Simulation summary

Within DFT-HSE06, the (110) surface of alpha-Co$_{2}$Si (7.3 Å slab) (remark: doubtful: it includes the strain energy of another functional's geometry) is found to have a specific surface energy of 1.55 J/m2.